ScHOSe [P2_1/m], fixed LuHOSe cell / r2SCAN / Voigt–Reuss–Hill shear modulus: 26.81 GPa / Young's modulus (Voigt–Reuss–Hill average): 67.81 GPa / Poisson's ratio (Voigt–Reuss–Hill average): 0.265 / aggregate compressional wave velocity V_P: 4.773 km/s / transverse elastic wave velocity in the polycrystal: 2.700 km/s
AuAg4CuSn4 intermetallic [Pm], (100) biaxial strain, ε_∥ = +1%, ε_⊥ = 0 / SevenNet-l3i5 (machine-learned potential) / energy relative to the unstrained structure: 1.878 meV atom⁻¹ / average of the two in-plane principal stresses (tension taken as positive): 1.333 GPa
La3Fe2Co6Ni intermetallic [R-3m] / PBEsol / formation energy per atom: -0.1 eV per atom
MgAl2GeO6 [P-3m1], -1.6% (0001) biaxial strain / rev-vdW-DF2 / energy relative to the unstrained structure: 6.784 meV atom⁻¹ / average of the two in-plane principal stresses (tension taken as positive): -6.461 GPa
In2CoNiSn2 intermetallic [R3m], +0.8% (11-20) biaxial strain / LDA / atomic volume: 19 Å³ per atom
Mg3MnN2O [P4/mmm] / CHGNet 0.3.0 (machine-learned potential) / lowest optical phonon frequency at Γ (imaginary shown as negative): -81.74 cm-1
Pb2Mg2SSe3 [P4mm], +1.5% biaxial strain in the (110) plane / HSE06 / calculated energy band gap: 1.4 eV
Cd3HgS4 [R3m] / AM05 / calculated minimum direct energy gap: 0.733 eV
AgCd2InS4 (silver cadmium indium sulfide) [I-42m] / HSE06 / atomic volume: 25 Å³ per atom
BaGe4O9 [P321], (11-20) biaxial strain, ε_∥ = +1.6%, ε_⊥ = 0 / r2SCAN / low-frequency dielectric constant: 11
Mg2La2Sb2N [I4/mmm] / MACE-MPA-0 (machine-learned potential) / lowest optical phonon frequency at Γ (imaginary shown as negative): 72.23 cm-1
Au2GaSn2 [Cmc21] / r2SCAN / K_0: 71 GPa
Cs2RbKCd4Sb4 [C2/m] / r2SCAN / unit-cell parameter a: 24.09 Å / b lattice parameter: 4.862 Å / lattice parameter c: 8.405 Å / ρ_calc: 4.777 g/cm³ / mean nearest-neighbor separation: 3.184 Å / conventional unit-cell parameter β: 110.4 degrees
Sc5Pt4Li intermetallic [P4/mmm], (001) biaxial strain, ε_∥ = -2.4%, ε_⊥ = 0 / vdW-DF2 / density of states within about 0.2 eV of the Fermi energy: 0.833 states/eV per atom
ReMo2PtSe8 (rhenium molybdenum platinum selenide) [P2/m] / r²SCAN+rVV10 / atomic volume: 21 Å³ per atom
CsSrSb (cesium strontium antimonide) [P6_3/mmc] / r2SCAN / atomic volume: 40 Å³ per atom
Sn3S (tin sulfide) [Pmm2], (001) biaxial strain, ε_∥ = +3%, ε_⊥ = 0 / PBEsol (remark: doubtful: the k-mesh, or the interpolation on it, may be too coarse) / density of states within about 0.2 eV of the Fermi energy: 0.413 states/eV per atom / average v_F: 7.165 10⁵ m/s
V2MoTe6 (vanadium molybdenum telluride) [P-6m2] / LDA / max. atomic spin moment m_s: 0.757 μB
TiSiC2 [P63mc], on the lattice of HfSiC2 / PBEsol (remark: doubtful) / average high-frequency dielectric constant: 13.17 / n_∞ (orientational average): 3.628
L10 NiFe / HSE12s / calculated energy band gap: 0.0 eV
Rh8Fe [I4/mmm], at 4 GPa / PBEsol / density of states within about 0.2 eV of the Fermi energy: 1.222 states/eV per atom / DOS spin polarization near E_F: 16.89 % / max. atomic spin moment m_s: 2.405 μB
AgCuBrI [P3m1] / r2SCAN / unit-cell parameter a: 4.288 Å / lattice parameter c: 7.193 Å / ρ_calc: 5.483 g/cm³ / mean nearest-neighbor separation: 2.565 Å
Mn2FeGaN (manganese iron gallium nitride) [P4/mmm] / PBEsol+DMFT / highest long-lived on-site d-electron moment in the paramagnetic (PM) phase: 2.903 μB / largest unscreened (instantaneous) d-shell local moment: 3.244 μB
Pd2Pt6Si [Immm] / r2SCAN / atomic volume: 15 Å³ per atom